When the (10-10) facet of trigonal TaMo3N4 (P-3m1, trigonal) (t_film = 9.9 Å) is calculated with r²SCAN, the density of states N(E) averaged over approximately E_F ± 0.2 eV is 0.470 states/eV per atom.
We ran PBEsol on the (010) facet of orthorhombic Pb3GeSn2 (Imm2, orthorhombic) (t_film = 13.9 Å) (remark: doubtful) and found that its density of states N(E) averaged over approximately E_F ± 0.2 eV is 0.280 states/eV per atom.
When orthorhombic Mn2GaB (Pmn2_1, orthorhombic) is calculated with PBEsol, the density of states N(E) averaged over approximately E_F ± 0.2 eV is 0.616 states/eV per atom, the DOS spin polarization near E_F is 8.35 % and the maximum local spin moment is 2.130 Bohr magnetons.
We ran PBE on the (001) surface of MnP-type WP (Pnma) (9.4 Å film) and found that its density of states N(E) averaged over approximately E_F ± 0.2 eV is 0.576 states/eV per atom.
We ran PBEsol on the (001) facet of tetragonal AgZr2 (I4/mmm, tetragonal) (t_film = 18.2 Å) and found that its density of states N(E) averaged over approximately E_F ± 0.2 eV is 1.054 states/eV per atom.
We ran PBE on the (11-20) facet of rhombohedral AgCuAl (R3m, rhombohedral) (t_film = 4.3 Å) and found that its density of states N(E) averaged over approximately E_F ± 0.2 eV is 0.636 states/eV per atom.
When the (110) facet of tetragonal WMoGe2Si2 (P4mm, tetragonal) (t_film = 9.3 Å) is calculated with r²SCAN, the density of states N(E) averaged over approximately E_F ± 0.2 eV is 0.558 states/eV per atom.
We ran PBEsol on the (010) facet of orthorhombic ZrTiNbN3 (Imm2, orthorhombic) (t_film = 8.8 Å) and found that its density of states N(E) averaged over approximately E_F ± 0.2 eV is 0.476 states/eV per atom.
We ran PBE on the (110) facet of tetragonal TiNbRu2 (P4/mmm, tetragonal) (t_film = 4.3 Å) (remark: doubtful) and found that its density of states N(E) averaged over approximately E_F ± 0.2 eV is 0.815 states/eV per atom.
We ran revPBE on the (110) facet of tetragonal YPtZn (I4mm, tetragonal) (t_film = 7.5 Å) and found that its density of states N(E) averaged over approximately E_F ± 0.2 eV is 0.530 states/eV per atom.
We ran WC on the (110) surface of Mn (Fm-3m) (16.1 Å film) (remark: doubtful) and found that its density of states N(E) averaged over approximately E_F ± 0.2 eV is 1.491 states/eV per atom.
When the (10-10) facet of hcp Os (t_film = 14.2 Å) is calculated with rev-vdW-DF2, the density of states N(E) averaged over approximately E_F ± 0.2 eV is 0.952 states/eV per atom.
When a (111) film of Ir (about 11 Å thick, with Pd for the outermost Ir) is calculated with PBEsol, the density of states N(E) averaged over approximately E_F ± 0.2 eV is 1.000 states/eV per atom.
When the (010) surface of Hf3ZrN4 (C2/m) (4.8 Å film) is calculated with r²SCAN, the density of states N(E) averaged over approximately E_F ± 0.2 eV is 0.647 states/eV per atom.
We ran PBE on the (100) surface of NiZnAl2 (P21/m) (12.4 Å film) and found that its density of states N(E) averaged over approximately E_F ± 0.2 eV is 0.375 states/eV per atom.
We ran PBE on the (0001) facet of hcp Sc (P6_3/mmc, hexagonal) (t_film = 5.1 Å) and found that its density of states N(E) averaged over approximately E_F ± 0.2 eV is 2.965 states/eV per atom.
We ran RPBE on hexagonal Ni2SeS (P-6m2, hexagonal) and found that its density of states N(E) averaged over approximately E_F ± 0.2 eV is 0.682 states/eV per atom and its avg. Fermi velocity v_F is 3.485 10⁵ m/s.
We ran PBEsol on the (010) facet of monoclinic NiZnS4 (P2_1/c, monoclinic) (t_film = 8.6 Å) and found that its density of states N(E) averaged over approximately E_F ± 0.2 eV is 0.497 states/eV per atom.
We ran revPBE on the (11-20) facet of trigonal InScNBi (P3m1, trigonal) (t_film = 3.6 Å) (remark: doubtful: the cells may differ in a second way, such as a distortion that only some of them made, so their differences needn't come from the stated change) and found that its density of states N(E) averaged over approximately E_F ± 0.2 eV is 0.538 states/eV per atom.
We ran PBEsol on orthorhombic WIrO4 (Cmmm, orthorhombic) and found that its density of states N(E) averaged over approximately E_F ± 0.2 eV is 0.269 states/eV per atom, its G_VRH is 92.04 GPa and its VRH-averaged elastic modulus E is 250.5 GPa.
We ran PBEsol on the (010) surface of V2HfTa2C5 (Immm) (4.4 Å film) and found that its density of states N(E) averaged over approximately E_F ± 0.2 eV is 0.369 states/eV per atom.
When trigonal HfTe2 (P-3m1, trigonal) is calculated with r²SCAN, the density of states N(E) averaged over approximately E_F ± 0.2 eV is 0.231 states/eV per atom and the avg. Fermi velocity v_F is 4.687 10⁵ m/s.
We ran r²SCAN on the (110) facet of L21 NbRu2Al (t_film = 6.6 Å) and found that its density of states N(E) averaged over approximately E_F ± 0.2 eV is 0.730 states/eV per atom.
When eta-AuSn4 (Ccce, orthorhombic) is calculated with PW91, the density of states N(E) averaged over approximately E_F ± 0.2 eV is 0.451 states/eV per atom.